Simulation summary

Li$_{2}$ClF [P4/mmm], (110) surface plane, 7.1 Å thick film by r2SCAN+D3(BJ) -> γ$_{surf}$ 0.08 J/m^2
C54 TiSi2 [Fddd], neutral Ti vacancy, 36-atom cell by DFT-PBEsol -> mean radial displacement of the defect's first coordination shell (positive outward) -0.042 Å, largest atomic shift in the host crystal 0.129 Å